DFT (LDA) run on Pt4Ag2Se3S3 (No. 156) (remark: doubtful: it includes the strain energy of another functional's geometry) finished: energy of mixing from Pt2AgSe3 and Pt2AgS3 in the P-3m1 structure = 7.041 meV/atom